Calculations on In$_2$Sc$_4$O (I4/mmm, #139) with HSE06 hybrid DFT yield a theoretical electronic band gap of 0.00 eV.
With PET-OMat-S (machine-learned potential), we obtain for Ni$_2$MgCa$_2$ (Immm, #71) a VRH shear modulus G of 25.05 GPa, a modulus of elasticity (Hill average) of 64.37 GPa, a Voigt-Reuss-Hill Poisson ratio ν$_{VRH}$ of 0.285, a longitudinal wave speed c$_L$ in a polycrystal of 4.860 km s⁻¹, a polycrystalline shear wave velocity of 2.665 km s⁻¹ and a Debye temperature from elastic wave velocities of 321.2 K.